crystal  space group  case  functional  remark  result
AsBInP  Pmm2, #25  -  PBEsol  -  density of states N(E) averaged over approximately EF ± 0.2 eV 0.094 states/eV per atom; modulus of rigidity (Hill average) 42.85 GPa; VRH Young's modulus 110.9 GPa; Voigt-Reuss-Hill Poisson ratio ν_VRH 0.294; empirically predicted hardness HV 6.471 GPa; longitudinal acoustic velocity (polycrystalline average) 5.349 km s⁻¹
C₄Si₂TiW  P3m1, #156  -  HSEsol  doubtful: the average over energy may be far from the value at the Fermi level itself, and can even change the other way  density of states N(E) averaged over approximately EF ± 0.2 eV 0.234 states/eV per atom
AsBi₃Ga₄  I4̄2m, #121  -  PBEsol  -  density of states N(E) averaged over approximately EF ± 0.2 eV 0.062 states/eV per atom
MoNi₅  Cmmm, #65  -  HSE06  -  density of states N(E) averaged over approximately EF ± 0.2 eV 0.452 states/eV per atom
ordered Hf₀.₅Zr₀.₅VGe  I4mm, #107  fixed HfZrNb₂Ge₂ cell  HSE06  -  density of states N(E) averaged over approximately EF ± 0.2 eV 0.413 states/eV per atom
Ag₃MoRu₃W  Amm2, #38  -  TM  -  density of states N(E) averaged over approximately EF ± 0.2 eV 0.656 states/eV per atom
BaLaZn2Ge2  P-3m1  -  LAK  -  density of states N(E) averaged over approximately EF ± 0.2 eV 0.509 states/eV per atom
CrCuTe₄  P2/m, #10  -3% (100) biaxial strain  r2SCAN+rVV10  -  density of states N(E) averaged over approximately EF ± 0.2 eV 0.355 states/eV per atom; spin polarization near the Fermi level -25.21 %; highest spin moment of any atom 3.030 μ_B; E_strained − E_unstrained 14.22 meV/atom; mean in-plane stress σ∥ (positive = tensile) -2.851 GPa
NbAu  P4/nmm  -  r2SCAN  -  density of states N(E) averaged over approximately EF ± 0.2 eV 0.816 states/eV per atom; ⟨vF⟩ 4.969 10⁵ m/s
BePbSb₂  I4̄2d, #122  (100) in-plane biaxial strain of +2%, no out-of-plane cell relaxation  r2SCAN  -  density of states N(E) averaged over approximately EF ± 0.2 eV 0.100 states/eV per atom; E_strained − E_unstrained 7.409 meV/atom; mean in-plane stress σ∥ (positive = tensile) 1.932 GPa
inverse Heusler Mn2RuSn  F-43m  -1% biaxial strain in the (111) plane  LDA  -  density of states N(E) averaged over approximately EF ± 0.2 eV 1.663 states/eV per atom; ⟨vF⟩ 1.359 10⁵ m/s; spin polarization near the Fermi level -20.53 %; highest spin moment of any atom 3.053 μ_B
BaMg2Si2  I4/mmm  -  SCAN+rVV10  -  density of states N(E) averaged over approximately EF ± 0.2 eV 0.167 states/eV per atom